Computed values

According to r2SCAN with half a core hole, an O atom (neighbours Ga at 1.91 Å (which has 4 O), Zn at 2.02 Å (4 O), In at 2.04 Å (5 O), In at 2.41 Å (6 O)) in non-crystalline InGaZnO4 (defect-free, quenched sample 3, 1 eV broadening, energy scale calibrated to ZnO's measured peak) (remark: such values missed their lab check; a learned potential made the glass) has a photon energy at which the O K-edge absorption cross section first reaches 0.25 Mb of 531.77 eV, a center of mass of the O K-edge XAS spectrum between 528 and 548 eV of 538.76 eV, an energy of the 1st of 4 peaks in the oxygen K-edge X-ray absorption spectrum of 533.7 eV, an O K-edge absorption peak energy (2nd of 4 peaks) of 535.5 eV, an O K-edge XAS peak energy E_peak (3rd of 4) of 537.6 eV and a location of the 4th of 4 maxima in the O K-edge absorption cross-section of 539.6 eV.
According to HSE06-D3(BJ)//r2SCAN+rVV10, the etch step (*O)3GeF + HCl(g) → (*O)2GeClF + *OH (HCl breaking the Ge-O back bond; Ge in place of the reacting Si atom) on α-cristobalite SiO2(101) surface with 4.9 single silanols/nm² (1.63 nm² cell) (remark: not checked against measurements) has an E_ads = E(surface + reactant) − E(surface) − E(reactant) of -0.29 eV, a reaction energy from separated reactants to product of 0.04 eV and a reaction energy from separated reactants to product at the most favorable site found of -0.37 eV.